Formula  Theory  Surface energy [J/m²]  Clearing potential [eV]  Mean surface stress [N/m]  Distance to a phase boundary [eV]
P in +2% strained Si(001) in the presence of As (Δμ = −0.57 eV)  Ours   (LDA)  1.07  -0.902  1.97  0.29